Calculated properties

## gaseous SnF2(OH), name: difluoro(hydroxo)tin
binary-encounter-Bethe (BEB) theory on Hartree-Fock orbitals with an ωB97M-V threshold results
remark: not checked against measurements
rate coefficient for ionization by electron impact (Maxwell–Boltzmann distribution, k_BT_e = 2 eV): 5.7e-17 m³/s
rate coefficient for ionization by electron impact (Maxwell–Boltzmann distribution, k_BT_e = 3 eV): 5.7e-16 m³/s
rate coefficient for ionization by electron impact (Maxwell–Boltzmann distribution, k_BT_e = 5 eV): 4.8e-15 m³/s
rate coefficient for ionization by electron impact (Maxwell–Boltzmann distribution, k_BT_e = 10 eV): 3.2e-14 m³/s